First-principles data

[RPBE//r²SCAN+rVV10] clean (110) surface of Mo, reaction SiH3* → SiH2* + H* (further dissociation; following SiH4 → SiH3* + H*; the grafted Si is bonded to three Mo of the surface), 1.12 nm² cell (remark: not checked against measurements): reaction energy = -0.18 eV, reaction energy (to the product, at the best site found) = -0.39 eV
[rev-vdW-DF2//r²SCAN+rVV10] Ru(0001) + 4.0 F nm⁻² (terrace), etch step *RuO2 + *F → RuO2F(g) (the Ru is an adatom, and takes F from the terrace), 1.01 nm² cell (remark: not checked against measurements; a structure isn't fully relaxed): reaction energy (to the adsorbed products, before desorption) = 0.44 eV